Computed values

HSE06@PBE gives a sheet of Sn2GeS2Se4 (Cm) (1 layer) (remark: doubtful) an electron affinity of 5.21 eV.
HSE06@PBE predicts that a (11-20)-oriented Ag1 Cl1 Li3 P1 surface (No. 160) (10.6 Å slab) has an electron affinity of 2.65 eV.
PBEsol gives the (11-20) surface of wurtzite AlN (P63mc) (7.8 Å film) an electron affinity of 3.01 eV. In experiments on AlN (P63mc), the electron affinity is 1.9 eV.
PBEsol predicts that a (010)-oriented As2 Ga1 In3 Sb2 surface (No. 8) (6.6 Å slab) has an electron affinity of 4.59 eV.
r2SCAN predicts that a freestanding sheet of As2 S8 Ti1 Zn1 (No. 5) (1-layer-thick film) has an electron affinity of 5.51 eV.
r2SCAN gives a freestanding sheet of α-SnS (No. 62) (3L) an electron affinity of 3.33 eV. As measured, SnS (Pnma) has an electron affinity of 3.65 eV (single crystal, 300 K, XPS and IPES).
r2SCAN predicts that a freestanding sheet of B1 N1 has an electron affinity of 0.80 eV.
LDA predicts that the (001) surface of rock-salt AgCl (Fm-3m) (11.1 Å film) has an electron affinity of 5.00 eV. Measurements on AgCl (Fm-3m) find an electron affinity of 3 eV.
PBE predicts that the (11-20) surface of YAlO3 (R-3c) (8.0 Å film) has an electron affinity of 2.50 eV.
PBE predicts that the (11-20) surface of Al2NP (P3m1) (7.0 Å film) has an electron affinity of 3.79 eV.
RPBE predicts that a freestanding sheet of Bi1 Cl4 O4 Y3 (remark: doubtful) has an electron affinity of 2.50 eV.
revPBE gives the (100) surface of IrSbTe (Pca21) (9.6 Å film) an electron affinity of 4.58 eV.
PBE predicts that a (010)-oriented beta-NaFeO2-type MgSiN2 surface (13.0 Å slab) has an electron affinity of 2.52 eV.
PBE predicts that a (010)-oriented Ge2 Sc2 Se2 Te3 surface (No. 8) (11.4 Å slab) has an electron affinity of 3.82 eV.
optB88-vdW predicts that a freestanding sheet of Se2 W1 has an electron affinity of 3.66 eV.
WC gives a (10-10)-oriented Al5 Ga1 N6 surface (No. 157) (14.1 Å slab) an electron affinity of 2.83 eV.
r2SCAN+D3(BJ) gives a freestanding sheet of H1 Si1 (No. 164) (3L) an electron affinity of 2.95 eV.
r2SCAN gives a freestanding sheet of ordered InSe0.5Te0.5 (remark: doubtful) an electron affinity of 4.15 eV.
rev-vdW-DF2 gives a freestanding sheet of S1 Se1 W1 (No. 12) (1-layer-thick film) an electron affinity of 3.83 eV.
HSE06 predicts that a (100)-oriented As1 Ga3 Sb2 surface (No. 44) (8.4 Å slab) has an electron affinity of 3.68 eV.
r2SCAN+D3(BJ) predicts that the (0001) surface of Li3Bi (P63/mmc) (8.5 Å film) has an electron affinity of 1.84 eV.
PBE gives a freestanding sheet of Al5 Ga3 Se4 Te4 (remark: doubtful) an electron affinity of 3.81 eV.
LAK gives the (100) facet of stishovite (SiO2) (No. 136) (8.4 Å slab) an electron affinity of 3.48 eV. Measurements on SiO2 (amorphous) find an electron affinity of 0.9 eV (298 K).
PBE+U predicts that a freestanding sheet of Cl1 Cr1 O1 has an electron affinity of 4.86 eV.